Crystal & Space group & System & Functional & Nearest-neighbour Br–B distance, charge state -2 [Å] & Br off-site displacement, q = -2 [Å] \\
\hline
h-BN & P63/mmc & Br on N's site & DD-RSH-CAM & 1.97 & 1.86 \\